Compound	Space group	Case	Functional	Remark	Result
Zr3S2Te4	P3m1, No. 156	Nb_Zr (site 2 of 3), 1-in-12 replacement	r²SCAN+D3(BJ)	doubtful	average DOS within approximately ±0.4 eV of the Fermi level 0.306 states/eV per atom
Mg2YPt9	P4/mmm	-	BLYP	-	average DOS within approximately ±0.4 eV of the Fermi level 0.769 states/eV per atom
SnSi4C3Ge2	P3m1, No. 156	As_C (next to 1 Si), 1-in-9 replacement	GFN1-xTB (tight binding)	-	average DOS within approximately ±0.4 eV of the Fermi level 0.211 states/eV per atom
Fe4Pt3Ni	C2/m, No. 12	Co_Pt (next to 8 Fe, 2 Ni and 2 Pt), x_Co = 16.7%	r²SCAN	-	average DOS within approximately ±0.4 eV of the Fermi level 0.643 states/eV per atom; spin polarization ratio near the Fermi energy -60.93 %; total magnetic moment per cell 29.71 μ_B; largest local magnetic moment (spin contribution) 3.284 μ_B